{"compound": "cubic lead diselenide (PbSe2)", "space_group": "No. 205", "system": "substitutional Cl on the Se site, 1/16 substitution", "method": "HSE", "remark": "doubtful: it includes the strain energy of another functional's geometry", "substitution energy [eV]": -0.59}